Simulation summary

LAK on r2SCAN geometries predicts that a Ga atom (neighbours O at 1.78, 1.85 and 1.89 Å; nearest metal Ga at 3.00 Å; 1.9 Å from the defect) with the most spin in its sphere at an O vacancy (charge +1; the missing O was bonded to 1 In, 1 Ga and 2 Zn; nearest metals Ga at 1.9 Å, Zn at 2.2 Å, Zn at 2.3 Å, In at 2.5 Å and Zn at 3.3 Å) in amorphous InGaZnO4 (remark: a learned potential made the glass; it may ionize in a larger cell; this form is never the stable one in HSE06) has a s contribution to the local spin moment in the PAW sphere of 0.087 electrons, a p-orbital spin population in the atom's PAW sphere of 0.091 electrons and an atomic d spin population ρ_d within the PAW radius of 0.007 electrons.